r²SCAN+U shifted to the HSE06 gap predicts that Ag3 Cr1 F6 [R-3c, #167] has a RI at 589 nm (polarization ⊥ c) of 1.70 and a refractive index n_c at 589 nm of 1.68.
DFT-r2SCAN gives In2 Mg1 [Immm, #71] an In 5s electron count per atom (filled states) of 1.4, a DOS-weighted average of E − E_F over occupied In 5s states of -4.95 eV, an In 5p electron count per atom (filled states) of 2.2 and a DOS-weighted average of E − E_F over occupied In 5p states of -3.31 eV.
r²SCAN+rVV10 predicts that Hf1 K3 Pu2 Se6 [C2/m, #12] has a modulus of the Pu atomic spin moment with SO coupling of 4.85 μB, a modulus of the Hf atomic spin moment with SO coupling of 0.16 μB and a total spin magnetization with SOC of 10.68 μB per formula unit.
r²SCAN+rVV10 gives the 121Sb nuclear gamma resonance (NGR) spectrum of P6 Sb4 Se18 [P2_1/c, #14] a mean IS (vs. InSb) of -6.53 mm/s.